Computed values

titanium dioxide (I4/mmm, tetragonal) / GW (G0W0 from r2SCAN) / calculated band gap: 5.83 eV; vs experiment: TiO2 (phase not stated): band gap 3.0 eV (298 K)
Cd2Hg3Zn3Se8 (P3m1, trigonal) / DFT (r2SCAN) (remark: doubtful: the gap is so narrow that the bands may be inverted) / hole mass (harmonic mean over directions): 0.123 m_e